rock-salt TiN in Fm-3m, vanadium (V, which isn't a vacancy) on Ti's site next to a vacancy of Ti, in the lowest form on its migration path by RPBE (remark: a rival form or path lies close; not checked against measurements) → minimum principal component of the elastic dipole tensor (positive = expansive) -7.9 eV, middle principal value of the elastic dipole tensor Pij (positive = expands the crystal) -7.4 eV, elastic dipole tensor, max. principal value (> 0 for expansion) -7.4 eV
alpha-Al2O3 in R-3c, Ca on Al's site next to Zr on Al's site, in its lowest form at each charge by DFT (r2SCAN) (remark: the supercell may bias an open shell's anisotropy; not checked against measurements) → minimum eigenvalue of the elastic dipole tensor P(q = -1), electron chemical potential at the VBM (positive for a defect that expands the host) 23.8 eV, elastic dipole P_mid (intermediate eigenvalue, positive for outward expansion of the crystal), charge -1, EF = VBM 49.2 eV, largest elastic dipole eigenvalue at charge -1, Fermi energy at the valence-band maximum (positive if the lattice expands) 49.2 eV
wurtzite aluminum nitride, (B_Al–S_N) defect complex, energetically preferred configuration in each charge state by DD-r2SCAN (remark: not checked against measurements) → minimum eigenvalue of the elastic dipole tensor P(q = -1), electron chemical potential at the VBM (positive for a defect that expands the host) 2.9 eV, elastic dipole P_mid (intermediate eigenvalue, positive for outward expansion of the crystal), charge -1, EF = VBM 6.4 eV, largest elastic dipole eigenvalue at charge -1, Fermi energy at the valence-band maximum (positive if the lattice expands) 20.9 eV
monoclinic hafnium dioxide in P2_1/c, monoclinic, (S_O–F_i) defect complex, energetically preferred configuration in each charge state by DFT (r2SCAN) (remark: not checked against measurements) → minimum eigenvalue of the elastic dipole tensor P(q = +1), electron chemical potential at the VBM (positive for a defect that expands the host) 9.5 eV, elastic dipole P_mid (intermediate eigenvalue, positive for outward expansion of the crystal), charge +1, EF = VBM 20.2 eV, largest elastic dipole eigenvalue at charge +1, Fermi energy at the valence-band maximum (positive if the lattice expands) 25.4 eV
wurtzite gallium(III) nitride in P6_3mc, hexagonal, (Fe_Ga–O_N) defect complex, energetically preferred configuration in each charge state by hybrid DFT (HSE06) (remark: not checked against measurements) → lowest eigenvalue of the elastic dipole tensor in charge state 0 (positive for lattice expansion) 2.3 eV, intermediate eigenvalue of the elastic dipole tensor in charge state 0 (positive for lattice expansion) 3.9 eV, P1 in the 0 charge state (elastic dipole principal values ordered P1 ≥ P2 ≥ P3, positive for dilatation of the crystal) 4.1 eV
quartz (silicon dioxide) in P3_221, trigonal, (C_O–Cu_i) defect complex, energetically preferred configuration in each charge state by hybrid DFT (HSE06) (remark: the spin is unsure; the supercell may bias an open shell's anisotropy; not checked against measurements) → minimum eigenvalue of the elastic dipole tensor P(q = +1), electron chemical potential at the VBM (positive for a defect that expands the host) 1.8 eV, elastic dipole P_mid (intermediate eigenvalue, positive for outward expansion of the crystal), charge +1, EF = VBM 1.9 eV, largest elastic dipole eigenvalue at charge +1, Fermi energy at the valence-band maximum (positive if the lattice expands) 7.3 eV
diamond cubic silicon, (Al_Si–Te_Si) defect complex, energetically preferred configuration in each charge state by DFT (r2SCAN) → minimum eigenvalue of the elastic dipole tensor P(q = +1), electron chemical potential at the VBM (positive for a defect that expands the host) 9.8 eV, elastic dipole P_mid (intermediate eigenvalue, positive for outward expansion of the crystal), charge +1, EF = VBM 11.3 eV, largest elastic dipole eigenvalue at charge +1, Fermi energy at the valence-band maximum (positive if the lattice expands) 11.3 eV
monoclinic gallia, (Ca_Ga–F_O) defect complex, energetically preferred configuration in each charge state by hybrid DFT (HSE06) (remark: the supercell may bias an open shell's anisotropy; not checked against measurements) → minimum eigenvalue of the elastic dipole tensor P(q = +1), electron chemical potential at the VBM (positive for a defect that expands the host) 12.6 eV, elastic dipole P_mid (intermediate eigenvalue, positive for outward expansion of the crystal), charge +1, EF = VBM 17.1 eV, largest elastic dipole eigenvalue at charge +1, Fermi energy at the valence-band maximum (positive if the lattice expands) 18.2 eV
sinoite (disilicon dinitride oxide), (N_O–H_i) defect complex, energetically preferred configuration in each charge state by HSEsol (remark: the pair may not be bound; not checked against measurements) → minimum eigenvalue of the elastic dipole tensor P(q = -2), electron chemical potential at the VBM (positive for a defect that expands the host) 3.5 eV, elastic dipole P_mid (intermediate eigenvalue, positive for outward expansion of the crystal), charge -2, EF = VBM 7.5 eV, largest elastic dipole eigenvalue at charge -2, Fermi energy at the valence-band maximum (positive if the lattice expands) 21.2 eV
rock-salt ZrN in Fm-3m, F on N's site next to a vacancy of N, in the lowest form on its migration path by RPBE (remark: not checked against measurements) → minimum principal component of the elastic dipole tensor (positive = expansive) 6.4 eV, middle principal value of the elastic dipole tensor Pij (positive = expands the crystal) 8.2 eV, elastic dipole tensor, max. principal value (> 0 for expansion) 8.6 eV
cubic Sc2O3 in Ia-3, Al on Sc's site next to F on O's site, in its lowest form at each charge by DD-r2SCAN (remark: not checked against measurements) → minimum eigenvalue of the elastic dipole tensor P(q = -1), electron chemical potential at the VBM (positive for a defect that expands the host) -7.1 eV, elastic dipole P_mid (intermediate eigenvalue, positive for outward expansion of the crystal), charge -1, EF = VBM -2.3 eV, largest elastic dipole eigenvalue at charge -1, Fermi energy at the valence-band maximum (positive if the lattice expands) -1.4 eV
4H-SiC in P63mc, Cl on C's site next to P on C's site, in its lowest form at each charge by DFT (r2SCAN) (remark: not checked against measurements) → minimum eigenvalue of the elastic dipole tensor P(q = -1), electron chemical potential at the VBM (positive for a defect that expands the host) 35.1 eV, elastic dipole P_mid (intermediate eigenvalue, positive for outward expansion of the crystal), charge -1, EF = VBM 36.7 eV, largest elastic dipole eigenvalue at charge -1, Fermi energy at the valence-band maximum (positive if the lattice expands) 43.6 eV
zinc-blende indium(III) phosphide in F-43m, cubic, point defect S_i, in the lowest-lying minimum on its diffusion path by hybrid DFT (HSE06) (remark: the same calculation in r2SCAN missed its lab check) → lowest eigenvalue of the elastic dipole tensor in charge state 0 (positive for lattice expansion) 5.0 eV, intermediate eigenvalue of the elastic dipole tensor in charge state 0 (positive for lattice expansion) 5.2 eV, P1 in the 0 charge state (elastic dipole principal values ordered P1 ≥ P2 ≥ P3, positive for dilatation of the crystal) 18.2 eV
monoclinic zirconium oxide, (Cl_O–Sc_Zr) defect complex, energetically preferred configuration in each charge state by DD-r2SCAN (remark: not checked against measurements) → lowest eigenvalue of the elastic dipole tensor in charge state 0 (positive for lattice expansion) -2.5 eV, intermediate eigenvalue of the elastic dipole tensor in charge state 0 (positive for lattice expansion) 7.5 eV, P1 in the 0 charge state (elastic dipole principal values ordered P1 ≥ P2 ≥ P3, positive for dilatation of the crystal) 19.3 eV
c-indium sesquioxide, (Zr_In–F_i) defect complex, energetically preferred configuration in each charge state by DD-r2SCAN (remark: not checked against measurements) → lowest eigenvalue of the elastic dipole tensor in charge state 0 (positive for lattice expansion) 3.2 eV, intermediate eigenvalue of the elastic dipole tensor in charge state 0 (positive for lattice expansion) 7.4 eV, P1 in the 0 charge state (elastic dipole principal values ordered P1 ≥ P2 ≥ P3, positive for dilatation of the crystal) 7.9 eV
germanium-I, point defect Os_Ge, energetically preferred configuration in each charge state by HSEsol → minimum eigenvalue of the elastic dipole tensor P(q = -1), electron chemical potential at the VBM (positive for a defect that expands the host) -3.2 eV, elastic dipole P_mid (intermediate eigenvalue, positive for outward expansion of the crystal), charge -1, EF = VBM -2.7 eV, largest elastic dipole eigenvalue at charge -1, Fermi energy at the valence-band maximum (positive if the lattice expands) 3.2 eV
rutile GeO2 in P42/mnm, F on O's site next to Ga on Ge's site, in its lowest form at each charge by DD-r2SCAN (remark: not checked against measurements) → lowest eigenvalue of the elastic dipole tensor in charge state 0 (positive for lattice expansion) 2.1 eV, intermediate eigenvalue of the elastic dipole tensor in charge state 0 (positive for lattice expansion) 6.9 eV, P1 in the 0 charge state (elastic dipole principal values ordered P1 ≥ P2 ≥ P3, positive for dilatation of the crystal) 9.6 eV
zinc-blende ZnSe in F-43m, cubic, (Cl_Se–In_Zn) defect complex, energetically preferred configuration in each charge state by DFT (r2SCAN) (remark: the pair may not be bound; not checked against measurements) → minimum eigenvalue of the elastic dipole tensor P(q = +2), electron chemical potential at the VBM (positive for a defect that expands the host) 8.8 eV, elastic dipole P_mid (intermediate eigenvalue, positive for outward expansion of the crystal), charge +2, EF = VBM 9.7 eV, largest elastic dipole eigenvalue at charge +2, Fermi energy at the valence-band maximum (positive if the lattice expands) 9.7 eV
cuprite (dicopper oxide), (Zn_Cu–Zn_Cu) defect complex, energetically preferred configuration in each charge state by DFT (r2SCAN) (remark: the pair may not be bound; not checked against measurements) → minimum eigenvalue of the elastic dipole tensor P(q = +2), electron chemical potential at the VBM (positive for a defect that expands the host) 0.8 eV, elastic dipole P_mid (intermediate eigenvalue, positive for outward expansion of the crystal), charge +2, EF = VBM 1.8 eV, largest elastic dipole eigenvalue at charge +2, Fermi energy at the valence-band maximum (positive if the lattice expands) 2.0 eV
C-type yttrium(III) oxide, point defect Fe_Y, energetically preferred configuration in each charge state by hybrid DFT (HSE06) (remark: the supercell may bias an open shell's anisotropy; not checked against measurements) → minimum eigenvalue of the elastic dipole tensor P(q = +1), electron chemical potential at the VBM (positive for a defect that expands the host) -18.5 eV, elastic dipole P_mid (intermediate eigenvalue, positive for outward expansion of the crystal), charge +1, EF = VBM -11.9 eV, largest elastic dipole eigenvalue at charge +1, Fermi energy at the valence-band maximum (positive if the lattice expands) -9.7 eV
zinc-blende GaAs in F-43m, Si on As's site next to Si on As's site, in its lowest form at each charge by DFT (r2SCAN) → minimum eigenvalue of the elastic dipole tensor P(q = -1), electron chemical potential at the VBM (positive for a defect that expands the host) -5.2 eV, elastic dipole P_mid (intermediate eigenvalue, positive for outward expansion of the crystal), charge -1, EF = VBM 0.7 eV, largest elastic dipole eigenvalue at charge -1, Fermi energy at the valence-band maximum (positive if the lattice expands) 1.6 eV
zinc-blende GaP in F-43m, S on P's site next to a vacancy of Ga, in its lowest form at each charge by DFT (r2SCAN) (remark: not checked against measurements) → minimum eigenvalue of the elastic dipole tensor P(q = -2), electron chemical potential at the VBM (positive for a defect that expands the host) -6.4 eV, elastic dipole P_mid (intermediate eigenvalue, positive for outward expansion of the crystal), charge -2, EF = VBM -6.4 eV, largest elastic dipole eigenvalue at charge -2, Fermi energy at the valence-band maximum (positive if the lattice expands) -5.8 eV
C (carbon) in Fd-3m, cubic, (Be_C–Mg_C) defect complex, energetically preferred configuration in each charge state by DD-r2SCAN → lowest eigenvalue of the elastic dipole tensor in charge state 0 (positive for lattice expansion) 23.2 eV, intermediate eigenvalue of the elastic dipole tensor in charge state 0 (positive for lattice expansion) 34.3 eV, P1 in the 0 charge state (elastic dipole principal values ordered P1 ≥ P2 ≥ P3, positive for dilatation of the crystal) 34.3 eV
beta-silicon nitride, (Hf_Si–O_N) defect complex, energetically preferred configuration in each charge state by DD-r2SCAN (remark: not checked against measurements) → minimum eigenvalue of the elastic dipole tensor P(q = +1), electron chemical potential at the VBM (positive for a defect that expands the host) 9.8 eV, elastic dipole P_mid (intermediate eigenvalue, positive for outward expansion of the crystal), charge +1, EF = VBM 19.2 eV, largest elastic dipole eigenvalue at charge +1, Fermi energy at the valence-band maximum (positive if the lattice expands) 22.4 eV
fluorite calcium fluoride, (Y_Ca–Vac_Ca) defect complex, energetically preferred configuration in each charge state by HSEsol (remark: the supercell may bias an open shell's anisotropy; not checked against measurements) → lowest eigenvalue of the elastic dipole tensor in charge state 0 (positive for lattice expansion) -0.4 eV, intermediate eigenvalue of the elastic dipole tensor in charge state 0 (positive for lattice expansion) 4.8 eV, P1 in the 0 charge state (elastic dipole principal values ordered P1 ≥ P2 ≥ P3, positive for dilatation of the crystal) 5.0 eV
rhombohedral perovskite lanthanum aluminum oxide, (Sr_La–H_i) defect complex, energetically preferred configuration in each charge state by DFT (r2SCAN) (remark: rough, as the host's stress is far from linear; depends on the cell's size; not checked against measurements) → lowest eigenvalue of the elastic dipole tensor in charge state 0 (positive for lattice expansion) -6.3 eV, intermediate eigenvalue of the elastic dipole tensor in charge state 0 (positive for lattice expansion) 3.4 eV, P1 in the 0 charge state (elastic dipole principal values ordered P1 ≥ P2 ≥ P3, positive for dilatation of the crystal) 14.8 eV
ZrSiO4 in I41/amd, F on O's site next to N on O's site, in its lowest form at each charge by hybrid DFT (HSE06) (remark: the supercell may bias an open shell's anisotropy; not checked against measurements) → minimum eigenvalue of the elastic dipole tensor P(q = +1), electron chemical potential at the VBM (positive for a defect that expands the host) -0.4 eV, elastic dipole P_mid (intermediate eigenvalue, positive for outward expansion of the crystal), charge +1, EF = VBM 6.3 eV, largest elastic dipole eigenvalue at charge +1, Fermi energy at the valence-band maximum (positive if the lattice expands) 10.9 eV
wurtzite zinc(II) oxide, (Li_Zn–S_O) defect complex, energetically preferred configuration in each charge state by DFT (r2SCAN) (remark: not checked against measurements) → minimum eigenvalue of the elastic dipole tensor P(q = -1), electron chemical potential at the VBM (positive for a defect that expands the host) 6.0 eV, elastic dipole P_mid (intermediate eigenvalue, positive for outward expansion of the crystal), charge -1, EF = VBM 6.5 eV, largest elastic dipole eigenvalue at charge -1, Fermi energy at the valence-band maximum (positive if the lattice expands) 7.2 eV
MgO in Fm-3m, Al on Mg's site next to Li on Mg's site, in its lowest form at each charge by DD-r2SCAN (remark: not checked against measurements) → lowest eigenvalue of the elastic dipole tensor in charge state 0 (positive for lattice expansion) -6.1 eV, intermediate eigenvalue of the elastic dipole tensor in charge state 0 (positive for lattice expansion) -5.0 eV, P1 in the 0 charge state (elastic dipole principal values ordered P1 ≥ P2 ≥ P3, positive for dilatation of the crystal) -4.9 eV
HfZrO4 (HZO) in Pc, monoclinic, (Sr_Hf–Y_Hf) defect complex, ordered alloy, lowest-energy configuration for each charge state by hybrid DFT (HSE06) (remark: not checked against measurements) → minimum eigenvalue of the elastic dipole tensor P(q = -1), electron chemical potential at the VBM (positive for a defect that expands the host) 22.4 eV, elastic dipole P_mid (intermediate eigenvalue, positive for outward expansion of the crystal), charge -1, EF = VBM 27.6 eV, largest elastic dipole eigenvalue at charge -1, Fermi energy at the valence-band maximum (positive if the lattice expands) 33.3 eV
A-type lanthanum(III) oxide, (Y_La–O_i) defect complex, energetically preferred configuration in each charge state by DD-r2SCAN (remark: not checked against measurements) → minimum eigenvalue of the elastic dipole tensor P(q = -2), electron chemical potential at the VBM (positive for a defect that expands the host) 10.3 eV, elastic dipole P_mid (intermediate eigenvalue, positive for outward expansion of the crystal), charge -2, EF = VBM 12.1 eV, largest elastic dipole eigenvalue at charge -2, Fermi energy at the valence-band maximum (positive if the lattice expands) 16.0 eV
wurtzite beryllia in P6_3mc, hexagonal, point defect Au_i, in the lowest-lying minimum on its diffusion path by DFT (PBEsol) (remark: a rival form or path lies close; not checked against measurements) → minimum eigenvalue of the elastic dipole tensor P(q = +1), electron chemical potential at the VBM (positive for a defect that expands the host) 26.7 eV, elastic dipole P_mid (intermediate eigenvalue, positive for outward expansion of the crystal), charge +1, EF = VBM 35.0 eV, largest elastic dipole eigenvalue at charge +1, Fermi energy at the valence-band maximum (positive if the lattice expands) 40.6 eV